Q: What does r2SCAN+SOC give for tetragonal Zr3Pd4Bi4 (I-42m, #121)?
A: The average volume per atom is 24.3 Å³/atom.

Q: What does DFT (PBEsol) give for triclinic LiCuInAlTeS3 (P1, #1)?
A: The bulk modulus is 54 GPa.

Q: What does HSE12s give for tetragonal Rh3Al (P4/mbm, #127)?
A: The calculated energy gap is 0.00 eV.

Q: What does r2SCAN meta-GGA give for tetragonal MgAg2SnS4 (P-42m, #111) (under biaxial strain of -1% in the (001) plane) (remark: without LO-TO splitting)?
A: The highest-frequency Γ mode without LO–TO splitting is 352 cm-1.

Task: estimate the DFT (PBEsol) result for BaYZn4 (Immm) (on the lattice of CaYZn4).
Answer: wavenumber of the lowest-lying optical phonon at the Brillouin zone centre (negative if imaginary) -57.56 cm-1

Experimentally, Zr3Sn (A15, Pm-3n) has a band gap of 0 eV (a metal, no gap).
Q: What does DFT-LDA give for hexagonal Zr3Sn (P63/mmc, #194)?
A: The calculated energy gap is 0.00 eV.

Q: What does r2SCAN meta-GGA give for rhombohedral In6AlAs6Bi (R3m, #160)?
A: The calculated energy gap is 0.00 eV.

Task: estimate the PET-OMat-S (machine-learned potential) result for rhombohedral CsAlC2S6 (R-3, #148).
Answer: average volume per atom 25.0 Å³/atom

Q: What does r2SCAN meta-GGA give for tetragonal B2NP (P-4m2, #115) (at 2 GPa)?
A: The average volume per atom is 8.5 Å³/atom.

Task: estimate the HISS result for rhombohedral KYSSe (R3m, #160).
Answer: calculated smallest valence-to-conduction band gap at the same k-point 4.217 eV, harmonic average of the effective mass of holes over crystal directions 0.540 m0, isotropic shear modulus μ (Hill approximation) 28.38 GPa, Young's modulus (Voigt–Reuss–Hill average) 69.98 GPa, C11 92.17 GPa and C12 24.63 GPa

Q: What does DFT (PBEsol) give for rhombohedral CaCu4P2 (R-3m, #166)?
A: The wavenumber of the lowest-lying optical phonon at the Brillouin zone centre (negative if imaginary) is 95.31 cm-1.

Task: estimate the HSE06 hybrid DFT result for triclinic ordered BaSrTiSe2.5S1.5 (P1, #1).
Answer: average volume per atom 29.6 Å³/atom